First-principles data

| compound | symmetry | system | functional | result |
|---|---|---|---|---|
| NaCl-type cadmium(II) selenide | - | substitutional Sr impurity at the Cd site, site fraction 1/16 | PET-MAD-S 1.6 (machine-learned potential) | energy of substitution -3.19 eV |
| AsSnTe₃ | R3m, #160 | - | rVV10 | V/N 31.4 Å^3/atom |
| Pd2Ge | I4/mmm | neutral Pd-on-Ge antisite, 24-atom cell | r²SCAN | DOS within ~0.4 eV of EF 0.356 states/eV per atom |
| HfNb2B4 | Immm | (010) surface, 8.3 Å film | HSEsol | workfunction 4.49 eV |
| Na₄NiO₆Te | P1̄, #2 | neutral vacant Ni site, cell size N_atoms = 48 | GGA-PBEsol | total spin moment ms of the cell 4 Bohr magnetons; largest local magnetic moment (spin contribution) 1.496 Bohr magnetons |
| Hf3S5Te | P31m | sheet, 2 layers | HSE12 | computed E_gap 1.79 eV |
| CuHf₆Zn₅ | C2/m, #12 | neutral vacant Zn site (site 3 of 3), cell size N_atoms = 24 | r2SCAN+SOC | DOS within ~0.4 eV of EF 0.776 states/eV per atom |
| AgGa₉Y₂ | P4/mmm, #123 | - | BEEF-vdW | DOS within ~0.4 eV of EF 0.310 states/eV per atom |
| Ag2SiS3 | P21/c | Pt substituting for Ag (4-fold site), 12.5% Pt | r2SCAN+D3(BJ) | total spin moment ms of the cell 1 Bohr magnetons; largest local magnetic moment (spin contribution) 0.411 Bohr magnetons |
| (010)-oriented Ag₅Sn surface | Cmmm, #65 | 12.1 Å slab | vdW-DF2 | DOS within ~0.2 eV of EF 0.392 states/eV per atom |
| (001)-oriented CsMgNaO₂ surface | C2/c, #15 | 9.7 Å slab | DFT-LDA | E_vac − E_VBM 3.47 eV |
| TaMo2RuGe8 | Pm | neutral B interstitial, 24-atom cell, from the pure elements | GGA-PBEsol | formation energy E_f 2.04 eV |